DFT results

Formula; System; Method; Remark; Removal energy at the easiest site found, with any ligands taken from the surface [eV]
Ge(110) bearing one H per top Ge atom, following adsorption of 4.4 HCl per nm²; removal of one surface atom as GeCl2(g), 1.36 nm² surface cell; r2SCAN+rVV10; "not checked against measurements; a rebuilt layer, which a real surface needn't reach; an upper bound"; 1.10